Na(111) (Im-3m) on a Bi2TeO6(110) (Cmce) substrate
functional: r2SCAN+rVV10
remark: this method failed a lab check: work of separation
separation work: 2.59 J/m²

V(110) (Im-3m) on an InP(110) (F-43m) substrate
functional: r2SCAN+rVV10
closest atomic contact across the interface: 2.34 angstrom
interface dipole Δ: 0.706 eV